First-principles data

Q: What does LDA give for rutile TiO2 with 1 Al for Ti and 1 Ta for Ti in 8 formula units (lowest arrangement found, (110) film clamped to the lattice of RuO2, space group Cm, the ideal rutile cell's axes a ≤ b) (remark: not checked against measurements; for one orientation of the dopants; the cell is polar, so this may be a frozen ferroelectric's response; undoped rutile TiO2 comes out much too soft; includes local shifts around the defects)?
A: The ionic polarization from formal charges is 14.2 μC/cm².

Task: estimate the PBEsol result for Y/Ta co-substituted anatase TiO2 with 1 Y and 1 Ta on the Ti sublattice per 16 f.u. (most stable of the configurations tested, unstressed, P1 space group, axes in the ideal anatase setting with a ≤ b) (remark: not checked against measurements; the cell is polar, so this may be a frozen ferroelectric's response; includes local shifts around the defects).
Answer: ionic polarization from formal charges 2.5 μC/cm²

Q: What does LDA give for rutile TiO2 with 1 Ti replaced by Al and 1 interstitial hydrogen in a supercell of 8 formula units (minimum-energy arrangement among those tried, (110) film, biaxial in-plane strain = 0%, P1, ideal rutile coordinate system with a ≤ b) (remark: not checked against measurements; the cell is polar, so this may be a frozen ferroelectric's response; undoped rutile TiO2 comes out much too soft; includes local shifts around the defects)?
A: The ionic polarization from formal charges is 8.9 μC/cm².

Q: What does PBEsol give for perovskite-type SrTiO3 in which hafnium replaces 1 of the titanium atoms in 8 formula units (stress-free, space group R3, pseudocubic axes a ≤ b ≤ c) (remark: not checked against measurements; the cell is polar, so this may be a frozen ferroelectric's response; omits the quantum motion that keeps real SrTiO3 non-polar; includes local shifts around the defects)?
A: The ionic polarization from formal charges is 16.9 μC/cm².

Task: estimate the PBEsol result for perovskite SrTiO3 ((110) film at +1% biaxial strain, space group Cc, pseudocubic axes a ≤ b) (remark: not checked against measurements; the cell is polar, so this may be a frozen ferroelectric's response; omits the quantum motion that keeps real SrTiO3 non-polar).
Answer: ionic polarization from formal charges 17.7 μC/cm²

Task: estimate the PBEsol result for rutile TiO2 with 1 Ti replaced by Al and 1 by Sb in a supercell of 16 formula units (lowest arrangement found, stress-free, space group Fmm2, the ideal rutile cell's axes a ≤ b) (remark: not checked against measurements; the cell is polar, so this may be a frozen ferroelectric's response; undoped rutile TiO2 comes out much too soft; includes local shifts around the defects).
Answer: ionic polarization from formal charges 1.2 μC/cm²

Q: What does LDA give for a rutile-type TiO2–ZrO2 superlattice with (100) interfaces (space group P2, 3 then 1 cation planes repeated, stress-free, crystal axes of the rutile prototype) (remark: not checked against measurements; the cell is polar, so this may be a frozen ferroelectric's response; undoped rutile TiO2 comes out much too soft)?
A: The ionic polarization from formal charges is 15.4 μC/cm².

Task: estimate the LDA result for perovskite NaNbO3 (stress-free, space group R3c, pseudocubic axes a ≤ b ≤ c) (remark: not checked against measurements; functionals give different space groups; the cell is polar, so this may be a frozen ferroelectric's response).
Answer: ionic polarization from formal charges 35.2 μC/cm²

Q: What does PBEsol give for rutile TiO2 with 1 Ti replaced by Al and 1 by Ta in a supercell of 8 formula units (epitaxial (001) film at a biaxial strain of -2%, most stable of the arrangements tested, Cm phase, in the ideal rutile frame with a ≤ b) (remark: not checked against measurements; the cell is polar, so this may be a frozen ferroelectric's response; undoped rutile TiO2 comes out much too soft; includes local shifts around the defects)?
A: The ionic polarization from formal charges is 7.2 μC/cm².

Q: What does r2SCAN+rVV10 give for rutile TiO2 with 2 Hf for Ti in 8 formula units (one quasi-random cell, stress-free, space group P1, the ideal rutile cell's axes a ≤ b) (remark: not checked against measurements; the cell is polar, so this may be a frozen ferroelectric's response; undoped rutile TiO2 comes out much too soft; includes local shifts around the defects)?
A: The ionic polarization from formal charges is 10.3 μC/cm².

Task: estimate the PBEsol result for perovskite BaTiO3 with 1 Ti for Ba and 1 Ba vacancy in 8 formula units (lowest arrangement found, stress-free, space group Pm, pseudocubic axes a ≤ b ≤ c) (remark: not checked against measurements; the cell is polar, so this may be a frozen ferroelectric's response; includes local shifts around the defects).
Answer: ionic polarization from formal charges 62.3 μC/cm²

Task: estimate the LDA result for the rutile phase of TiO2 ((100) film at +2% biaxial strain, space group Pnn2, the ideal rutile cell's axes) (remark: not checked against measurements; functionals disagree on how polar it is; the cell is polar, so this may be a frozen ferroelectric's response; undoped rutile TiO2 comes out much too soft).
Answer: ionic polarization from formal charges 9.0 μC/cm²

Q: What does r2SCAN+rVV10 give for perovskite BaTiO3 with 1 Mg for Ti and 2 Ta for Ti in 8 formula units (lowest arrangement found, stress-free, space group Cm, pseudocubic axes a ≤ b ≤ c) (remark: not checked against measurements; the cell is polar, so this may be a frozen ferroelectric's response; includes local shifts around the defects)?
A: The ionic polarization from formal charges is 14.7 μC/cm².

Q: What does r2SCAN+rVV10 give for rutile TiO2 with 2 Bi for Ti and 1 O vacancy in 16 formula units (lowest arrangement found, stress-free, space group Cm, the ideal rutile cell's axes a ≤ b) (remark: not checked against measurements; the rutile cell can't hold a distortion that may lower it; the cell is polar, so this may be a frozen ferroelectric's response; undoped rutile TiO2 comes out much too soft; includes local shifts around the defects)?
A: The ionic polarization from formal charges is 7.5 μC/cm².

Task: estimate the LDA result for the Ruddlesden-Popper phase Sr5Ti4O13 ((001) film at +2% biaxial strain, space group Cmc21, the ideal Ruddlesden-Popper cell's axes a ≤ b) (remark: not checked against measurements; the cell is polar, so this may be a frozen ferroelectric's response).
Answer: ionic polarization from formal charges 16.1 μC/cm²

Task: estimate the PBEsol result for a rutile-type TiO2–HfO2 superlattice with (100) interfaces (space group P2, 5 then 1 cation planes repeated, stress-free, crystal axes of the rutile prototype) (remark: not checked against measurements; the rutile cell can't hold a distortion that may lower it; functionals disagree on whether it's polar; the cell is polar, so this may be a frozen ferroelectric's response; undoped rutile TiO2 comes out much too soft).
Answer: ionic polarization from formal charges 18.9 μC/cm²